Computed values

A surface Zn atom (bonded to 3 O, and to N of the adsorbate; 1.6 Å below the adsorbate-free surface's top heavy atom) beside intact adsorbed pyridine on bare amorphous InGaZnO4 substrate (areal coverage of 0.86 per square nanometer) was studied in r2SCAN ΔSCF on r2SCAN+rVV10 geometries (remark: its lab check passed, but had no case like this; one small patch, and a learned potential made the glass), where its Zn 2p3/2 core-level shift with respect to the substrate line equals 0.17 eV, its initial-state contribution to the Zn 2p3/2 core-level shift relative to the substrate peak equals 0.17 eV and its Zn 2p3/2 XPS shift due to final-state effects, measured from the substrate's own peak equals 0.00 eV.
Within scalar-relativistic r2SCAN, a two-atom system of uncharged Co and Tc in free space (lowest-energy electronic state found) is found to have a highest occupied one-electron energy level at an internuclear separation of 0.25 Å of -2.51 eV, a highest occupied one-electron energy level at an internuclear separation of 0.3 Å of -4.51 eV, a highest occupied one-electron energy level at an internuclear separation of 0.35 Å of -3.06 eV, a highest occupied one-electron energy level at an internuclear separation of 0.4 Å of -3.77 eV, a highest occupied one-electron energy level at an internuclear separation of 0.45 Å of -4.10 eV and a highest occupied one-electron energy level at an internuclear separation of 0.5 Å of -4.17 eV.